DFT results

ScPdAuZn (space group F-43m, no. 216), (110) surface plane, slab thickness = 11.3 Å
functional: r2SCAN+D3(BJ)
remark: doubtful: the k-mesh, or the interpolation on it, may be too coarse
density of states within about 0.2 eV of the Fermi level: 0.559 states/eV per atom

RhIr2Te6 (space group C2/m, no. 12), (100) surface plane, slab thickness = 10.0 Å
functional: WC
density of states within about 0.2 eV of the Fermi level: 0.507 states/eV per atom

La3RhAu (space group Cmcm, no. 63), (100) surface plane, slab thickness = 8.2 Å
functional: r2SCAN
density of states within about 0.2 eV of the Fermi level: 1.070 states/eV per atom

half-Heusler DyPtSb
functional: HSE06
density of states within about 0.2 eV of the Fermi level: 2.195 states/eV per atom
spin polarisation near the Fermi level: -99.99 %
largest spin moment on one atom: 5.018 μB

tetragonal Heusler FeRh2Sn, (100) surface plane, slab thickness = 4.1 Å
functional: HSE03
density of states within about 0.2 eV of the Fermi level: 0.570 states/eV per atom
spin polarisation near the Fermi level: -25.93 %
largest spin moment on one atom: 3.688 μB

Ta3Nb3Pt2 (space group R32, no. 155), (10-10) surface plane, slab thickness = 6.3 Å
functional: r2SCAN
density of states within about 0.2 eV of the Fermi level: 0.993 states/eV per atom

V2Ru, film, in (0001) orientation,, t_film ≈ 13 Å, surface ∥ parent {111}_cubic, outermost V → Ta
functional: r2SCAN
density of states within about 0.2 eV of the Fermi level: 0.763 states/eV per atom

LaScNiP2 (space group P63mc, no. 186), (10-10) surface plane, slab thickness = 10.4 Å
functional: r2SCAN
density of states within about 0.2 eV of the Fermi level: 0.483 states/eV per atom

V2TaNbO8 (space group Immm, no. 71), (001) surface plane, slab thickness = 10.0 Å
functional: PBEsol
density of states within about 0.2 eV of the Fermi level: 0.487 states/eV per atom
spin polarisation near the Fermi level: 91.02 %
largest spin moment on one atom: 1.406 μB

MgLa2Ga2, film, in (100) orientation,, ≈8-Å-thick layer with the outermost Ga substituted by Al, indices in the ordered crystal's lattice basis
functional: LDA
density of states within about 0.2 eV of the Fermi level: 1.358 states/eV per atom

HfTi5Ga6 (space group Immm, no. 71), (001) surface plane, slab thickness = 17.9 Å
functional: PBEsol
density of states within about 0.2 eV of the Fermi level: 0.804 states/eV per atom

LaGa2Al4 (space group Cmmm, no. 65), (100) surface plane, slab thickness = 8.5 Å
functional: LDA
density of states within about 0.2 eV of the Fermi level: 0.499 states/eV per atom

In2Al (space group Fddd, no. 70), (010) surface plane, slab thickness = 4.8 Å
functional: r2SCAN
density of states within about 0.2 eV of the Fermi level: 0.557 states/eV per atom

Ca4Ga2Al (space group R-3m), (10-11) surface, 4.4 Å film
functional: r2SCAN
density of states within about 0.2 eV of the Fermi level: 0.993 states/eV per atom

W2RuNi2Si4 (space group P3m1, no. 156), (11-20) surface plane, slab thickness = 3.9 Å
functional: r2SCAN+rVV10
remark: doubtful: the average over energy may be far from the value at the Fermi level itself, and can even change the other way
density of states within about 0.2 eV of the Fermi level: 0.640 states/eV per atom

Mg2La3Au3Sn (space group Amm2, no. 38)
functional: PBEsol
density of states within about 0.2 eV of the Fermi level: 0.613 states/eV per atom
shear modulus (Hill average): 28.90 GPa
Young's modulus (Hill average): 76.35 GPa
Poisson's ratio (Hill average): 0.321
longitudinal speed of sound in a polycrystal: 3.514 km/s
transverse speed of sound in a polycrystal: 1.804 km/s

La4Ag3Cu (space group P4/mmm), (110) surface, 13.1 Å film
functional: LDA
remark: doubtful
density of states within about 0.2 eV of the Fermi level: 1.111 states/eV per atom

TaMoSe4 (space group Pmma, no. 51), two-dimensional (2D) nanosheet, 1-layer
functional: HISS
density of states within about 0.2 eV of the Fermi level: 0.351 states/eV per atom

LaAuCu2, film, in (11-20) orientation,, ≈9-Å-thick layer with the outermost Au substituted by Zn, indices in the ordered crystal's lattice basis
functional: r2SCAN
remark: doubtful
density of states within about 0.2 eV of the Fermi level: 0.736 states/eV per atom

Cu3Au-type Pt3In, (111) surface plane, slab thickness = 6.9 Å
functional: TM
density of states within about 0.2 eV of the Fermi level: 0.896 states/eV per atom

Sc6RuGe2 (space group P-62m), (10-10) surface, 12.5 Å film
functional: PBEsol
density of states within about 0.2 eV of the Fermi level: 0.936 states/eV per atom

Ca3PdGa3Ge2 (space group P-62m, no. 189), (10-10) surface plane, slab thickness = 17.9 Å
functional: HISS
density of states within about 0.2 eV of the Fermi level: 0.355 states/eV per atom

Ti2Co (space group I4/mmm), (001) surface, 9.5 Å film
functional: HSE06
density of states within about 0.2 eV of the Fermi level: 0.472 states/eV per atom
spin polarisation near the Fermi level: 61.19 %
largest spin moment on one atom: 1.615 μB

RuPtO4 (space group P21/c, no. 14), (010) surface plane, slab thickness = 9.0 Å
functional: LDA
density of states within about 0.2 eV of the Fermi level: 0.700 states/eV per atom